First-principles data

| compound | space group | case | theory | remark | work function [eV] |
|---|---|---|---|---|---|
| tetragonal Sc₅Ir₄Pd (110) | P4/mmm | film thickness 6.7 Å | BEEF-vdW | - | 4.27 |
| Sc2Pt4AlSi | Amm2 | (010) surface, 5.3 Å film | r²SCAN | - | 4.11 |
| NiPS | P21/c | (110) surface, 7.7 Å film | r²SCAN+rVV10 | - | 5.22 |
| trigonal Au₂Cu₂Sn₃Bi (11-20) | P3m1 | film thickness 4.3 Å | r²SCAN | - | 4.45 |
| orthorhombic ZrPdGe (001) | Pnma | film thickness 11.5 Å | HSE12+SOC | - | 3.52 |
| TaMoO4 | I41md | (110) surface, 9.7 Å film | DFT-LDA | - | 5.37 |
| hexagonal La₆IrSn₂ (10-10) | P-62m | film thickness 7.3 Å | HISS | - | 2.59 |
| tetragonal RhPt₂Ni₂Al₅ (110) | P4/mmm | film thickness 4.2 Å | HSEsol+SOC | doubtful: the k-mesh, or the interpolation on it, may be too coarse | 4.97 |
| trigonal Ru₂Rh (0001) | P-3m1 | film thickness 12.8 Å | OFR2 | - | 5.01 |
| tetragonal Ba₂Au₅Ga (100) | I4mm | film thickness 13.0 Å | HSE | doubtful: the cells may differ in a second way, such as a distortion that only some of them made, so their differences needn't come from the stated change | 3.76 |
| orthorhombic Pt₃In₂Sb (010) | Cmcm | film thickness 10.6 Å | r²SCAN | - | 4.36 |
| rhombohedral Ta₃TiC₄ (11-20) | R-3m | film thickness 4.7 Å | HISS | - | 4.09 |